Calculated properties

| Compound | Case | Method | Smallest bond length d(Al–Ru) [angstrom] | Maximum Al–Ru bond length [angstrom] | Smallest bonded Al–Al distance [angstrom] | Longest Al–Al bond [angstrom] | Al–Zr bond length to the adsorbate [angstrom] |
|---|---|---|---|---|---|---|---|
| clean (110) surface of RuAl | surface Al atom (bonded to 6 Ru and 4 Al, and to Zr of the adsorbate; level with the adsorbate-free surface's top heavy atom) beside intact adsorbed Zr(NMe2)4, adsorption density 1.00 nm⁻² | r2SCAN+rVV10 | 2.54 | 2.64 | 2.85 | 3.00 | 3.12 |